Computed values

formula, space group, system, functional, remark, result
pyrite-type SiP2, Pa-3, "neutral P vacancy, 24-atom cell", DFT (LDA), -, density of states N(E) averaged over approximately EF ± 0.4 eV 0.196 states/eV per atom
TaMo2 (100), "Fmmm, orthorhombic", 7.9 Å slab, EAM (force field), -, surface energy σ 2.47 J m-2
GeSb2Se4, R3m, -, DFT (LDA), without LO-TO splitting, top zone-centre optical mode 213 cm-1
zinc-blende indium monoantimonide, -, -, DFT-PBE, -, calculated occupied-unoccupied gap 0.000 eV